Calculated properties

dissociation of adsorbed Ru(dmpd)2 into adsorbed Ru(CH₃C(CH)CHC(CH₂)CH₃)(dmpd) and adsorbed H on Ru(0001) carrying 7.5 preadsorbed NH per nm², 1.59 nm² cell, dmpd: 2,4-dimethylpentadienyl / optB88-vdW//rev-vdW-DF2 (remark: the same calculation in rev-vdW-DF2 missed its lab check on clean surfaces' barriers; the layer has a lower arrangement that the search missed) / transition-state energy relative to the gas-phase reactant 0.32 eV